Calculated properties

1. thermal ALD of Rh on Rh(211) from [RhCl(PF3)2]2, then B2H6, doses: 10 Pa for 2 s then 100 Pa for 10 s, with 5 s purges: a mean-field microkinetic model on r2SCAN+rVV10//rev-vdW-DF2 (worse than guessing on published processes) (remark: this model missed its lab check; every site acts as a step edge in the model; saturation is unsure, as dense layers rebuild the surface; the slab's lower magnetic state isn't used; self-limited growth, with solid Rh5B4 favoured) net Rh GPC at 100 °C 13 atoms/nm²
2. CpRh(C2H4)2/purge/SiH2I2/purge sequence for thermal RhSi ALD on MnP-structured RhSi(011) with Si termination (cell axes b < a < c), doses: 10 Pa for 2 s then 100 Pa for 10 s, with 5 s purges: a mean-field microkinetic model on r2SCAN+rVV10//rev-vdW-DF2 (worse than guessing on published processes) (remark: this model missed its lab check; the model has no sink for the precursor's carbon, so any that stays limits growth; some by-products' volatility is assumed; no growth of RhSi, with solid SiC favoured; that may be false, as this functional puts deposition too far uphill; not yet steady) net Rh GPC at 100 °C 0.00 atoms/nm², net Si GPC at 100 °C 0.00 atoms/nm²